crystal; system; method; remark; result
the aqueous cleavage of the Ti-N bond of Ti(NH2)3-NHTi(NH2)3 (a cluster model of a nitrogen-rich nitride of Ti) by OH⁻; 3 further explicit waters, etchant at 1 mol/L, hydrolysis; ωB97M-V/SMD//B3LYP-D4; "this method missed its lab check; includes the metal's uptake of water; the metal may hold too few waters; forms with a further bridge, which can be much lower, were left out"; "ΔE_elec of the reactant complex vs. separated reactants -428.0 kJ/mol; electronic activation energy ΔE‡ for breaking the Ti–N bond, referenced to infinitely separated reactants -400.9 kJ/mol; electronic energy of the post-reaction complex with respect to the separated reactants -415.7 kJ/mol"
the aqueous cleavage of the Si-N bond of Si(NHSiH3)2(NH2)-NH2 (a cluster model of silicon nitride) by H3PO4; 3 further explicit waters, etchant at 1 mol/L, associative path; ωB97M-V/SMD//B3LYP-D4; this method missed its lab check; "ΔE_elec of the reactant complex vs. separated reactants -76.5 kJ/mol; ΔEel(separated reactants → TS1, Si–O formation + H transfer) -64.0 kJ/mol; electronic energy of the intermediate adduct with respect to the isolated reactants -139.1 kJ/mol; electronic energy of TS2 (Si-N bond cleavage) relative to the separated reactants -110.9 kJ/mol; electronic energy of the post-reaction complex with respect to the separated reactants -202.7 kJ/mol"
wet-etch step in which aqueous OH⁻ breaks the Si-Ge bond of the SiGe cluster model SiH(SiH3)2-GeH3; with 3 extra explicit water molecules and 1 M etchant, via an associative route; ωB97M-V/SMD//B3LYP-D4; this method missed its lab check; "ΔE_elec of the reactant complex vs. separated reactants -22.1 kJ/mol; TS1 electronic energy relative to the free reactants (Si-O bond forms) -14.3 kJ/mol; Eel(INT1, adduct) − Eel(separated reactants) -41.1 kJ/mol; electronic energy of TS2 (Si-Ge bond cleavage) relative to the separated reactants -10.4 kJ/mol; electronic energy ΔE of intermediate 2 (after bond scission, with a new group bound to the centre) referenced to the free reactants -48.6 kJ/mol; ΔEel of the H-transfer transition state TS3 vs. separated reactants -15.7 kJ/mol"
hydrolytic Si–O bond cleavage in the titanium silicate cluster Si(OH)3-OTi(OH)3 with aqueous H3O⁺ as the acid; with 3 extra explicit water molecules and 1 M etchant, via an associative route; ωB97M-V/SMD//B3LYP-D4; "this method missed its lab check; includes the metal's uptake of water; the metal may hold too few waters; forms with a further bridge, which can be much lower, were left out"; "ΔE_elec of the reactant complex vs. separated reactants -59.7 kJ/mol; TS1 electronic energy relative to the free reactants (Si-O bond forms) -19.5 kJ/mol; Eel(INT1, adduct) − Eel(separated reactants) -40.4 kJ/mol; ΔE(TS2, H transfer) relative to separated reactants -18.1 kJ/mol; electronic energy of the adduct intermediate IM2 with respect to the separated reactants -32.8 kJ/mol; electronic energy change from the separated reactants to transition state 3 (Si-O bond dissociation) -26.9 kJ/mol"
cleavage of the Si–C bond in Si(CH2SiH3)(OH)2-CH2SiH3 (model cluster for SiC or SiCO) by aqueous OH⁻; with 3 extra explicit water molecules and 1 M etchant, via an associative route; ωB97M-V/SMD//B3LYP-D4; this method missed its lab check; "ΔE_elec of the reactant complex vs. separated reactants -78.3 kJ/mol; TS1 electronic energy relative to the free reactants (Si-O bond forms) -21.2 kJ/mol; electronic energy of the intermediate adduct with respect to the isolated reactants -38.4 kJ/mol; relative electronic energy of transition state 2 (Si-C scission and H transfer, separated reactants as zero) 28.6 kJ/mol; electronic energy of the post-reaction complex with respect to the separated reactants -153.7 kJ/mol"
the aqueous cleavage of the Si-O bond of SiF3-OSiH3 (a cluster model of SiO2) by water (helped by ethylenediamine); 3 further explicit waters, etchant at 1 mol/L, associative path; ωB97M-V/SMD//B3LYP-D4; this method missed its lab check; "ΔE_elec of the reactant complex vs. separated reactants -22.1 kJ/mol; Eel(INT1, adduct) − Eel(separated reactants) -127.1 kJ/mol; electronic energy of the second transition state relative to the separated reactants (Si-O forms and H transfer) -81.6 kJ/mol; electronic energy of the adduct intermediate IM2 with respect to the separated reactants -130.4 kJ/mol; TS3 electronic energy referenced to the free reactants (Si-O bond-breaking and H-transfer step) -91.8 kJ/mol; electronic energy of the post-reaction complex with respect to the separated reactants -123.7 kJ/mol"
hydrolytic cleavage of the silicon–germanium bond of the SiGe model compound Si(GeH3)(OH)2-GeH3 facilitated by aqueous H3PO4; with 3 extra explicit water molecules and 1 M etchant, via an associative route; ωB97M-V/SMD//B3LYP-D4; this method missed its lab check; "ΔE_elec of the reactant complex vs. separated reactants -46.3 kJ/mol; TS1 electronic energy relative to the free reactants (Si-O bond forms) -4.8 kJ/mol; Eel(INT1, adduct) − Eel(separated reactants) -5.1 kJ/mol; relative electronic energy of transition state 2 (Si-Ge scission and H transfer, separated reactants as zero) 21.8 kJ/mol; electronic energy ΔE of intermediate 2 (after bond scission, with a new group bound to the centre) referenced to the free reactants 6.3 kJ/mol; E_rel of TS3 (2 H transfers, electronic energy, zero at isolated reactants) 29.5 kJ/mol"
aqueous cleavage of the Si-O bond of Si(C3H7)(OH)2-OSiH3 (a cluster model of a low-k film or a silane's monolayer) by water (helped by H3PO4); with 3 extra explicit water molecules and 1 M etchant, via an associative route; ωB97M-V/SMD//B3LYP-D4; this method missed its lab check; "ΔE_elec of the reactant complex vs. separated reactants -38.3 kJ/mol; TS1 electronic energy relative to the free reactants (Si-O bond forms) 8.1 kJ/mol; electronic energy of the intermediate adduct with respect to the isolated reactants 1.5 kJ/mol; Eel(TS2, Si–O breaking and 2 H transfers) − Eel(separated reactants) 28.1 kJ/mol; electronic energy of the post-reaction complex with respect to the separated reactants -25.1 kJ/mol"
wet-etch step in which aqueous OH⁻ breaks the Si-N bond of the SiCN cluster model Si(CH3)(OH)2-NHSiH3; with 3 extra explicit water molecules and 1 M etchant, via an associative route; ωB97M-V/SMD//B3LYP-D4; this method missed its lab check; "ΔE_elec of the reactant complex vs. separated reactants -75.7 kJ/mol; TS1 electronic energy relative to the free reactants (Si-O bond forms) -20.9 kJ/mol; electronic energy of the intermediate adduct with respect to the isolated reactants -52.7 kJ/mol; relative electronic energy of transition state 2 (Si-N scission and H transfer, separated reactants as zero) -11.8 kJ/mol; electronic energy of the post-reaction complex with respect to the separated reactants -101.4 kJ/mol"
Si(OSiH3)3-SiH3 + OH⁻ reaction in water (Si-Si cleavage, cluster model of Si under native SiO_x); with 3 extra explicit water molecules and 1 M etchant, via an associative route; ωB97M-V/SMD//B3LYP-D4; this method missed its lab check; "ΔE_elec of the reactant complex vs. separated reactants -26.9 kJ/mol; ΔEel(separated reactants → TS1, Si–O formation + H transfer) -25.7 kJ/mol; Eel(INT1, adduct) − Eel(separated reactants) -86.8 kJ/mol; electronic energy of the second transition state (Si–Si bond breaking) with respect to the isolated reactants -53.1 kJ/mol; electronic energy ΔE of intermediate 2 (after bond scission, with a new group bound to the centre) referenced to the free reactants -85.3 kJ/mol; ΔEel of the H-transfer transition state TS3 vs. separated reactants -79.2 kJ/mol"
aqueous etch step in which H2O, aided by H3PO4, breaks the Si-N bond of Si(NH2)-NH at one corner of the silicon nitride model cage Si4(NH)6 with H on the other corners; with 3 extra explicit water molecules and 1 M etchant, via an associative route; ωB97M-V/SMD//B3LYP-D4; this method missed its lab check; "ΔE_elec of the reactant complex vs. separated reactants -70.3 kJ/mol; TS1 electronic energy relative to the free reactants (Si-O bond forms) -63.0 kJ/mol; electronic energy of the intermediate adduct with respect to the isolated reactants -84.6 kJ/mol; relative electronic energy of transition state 2 (Si-N scission and H transfer, separated reactants as zero) -71.9 kJ/mol; electronic energy of the post-reaction complex with respect to the separated reactants -171.3 kJ/mol"
H3O⁺-mediated Si–N bond hydrolysis in Si(CH2SiH3)(OH)2–NHSiH3 (SiCN cluster model) in aqueous solution; with 3 extra explicit water molecules and 1 M etchant, via an associative route; ωB97M-V/SMD//B3LYP-D4; this method missed its lab check; "ΔE_elec of the reactant complex vs. separated reactants -56.4 kJ/mol; TS1 electronic energy relative to the free reactants (Si-O bond forms) -42.8 kJ/mol; electronic energy of the intermediate adduct with respect to the isolated reactants -58.4 kJ/mol; relative electronic energy of transition state 2 (Si-N scission and H transfer, separated reactants as zero) -30.6 kJ/mol; electronic energy of the post-reaction complex with respect to the separated reactants -104.9 kJ/mol"